DFT results

Compound	Symmetry	Theory	Average nearest-neighbor distance at the 13-coordinate Cl site [angstrom]
Cl2N2NbW	Cm	PBE+D3(BJ)	2.972